1. corundum-type Ti2O3 (R-3c): OFR2 density of states N(E) averaged over approximately EF ± 0.4 eV 0.551 states/eV per atom
2. Ge3S2I2 (C2/m), freestanding sheet, 1-layer: HSE06 (remark: doubtful: it includes the strain energy of another functional's geometry) ΔHf -0.25 eV per atom
3. Zn7S3Se4 (R3m), P substituting for Se (site 2 of 4), 1 in 12: PBEsol substitution energy 1.75 eV
4. Ca3Ga4Al2 (C2/m), neutral Ca vacancy (12-fold site), 27-atom cell: TM density of states N(E) averaged over approximately EF ± 0.4 eV 0.382 states/eV per atom